Computed values

At the DFT-PBEsol level, BGa4NP4 (#8) shows a formation energy of -0.3 eV per atom.
According to DFT (r2SCAN), Pb substituting for Zr in AlB2-type ZrB2 (P6/mmm) (1 in 8) has a cell parameter a of 3.155 angstrom, a lattice constant c of 3.696 angstrom, an average bond length at the dopant site (12 nearest neighbors) of 2.682 angstrom and an atomic volume change ΔΩ/Ω_0 of 3.259 %.